Calculated properties

Task: estimate the PBEsol result for a rhombohedral Sr2Ca2Zn3(10-11) slab (space group R-3m) (8.9 Å film).
Answer: density of states within about 0.2 eV of the Fermi energy 0.750 states/eV per atom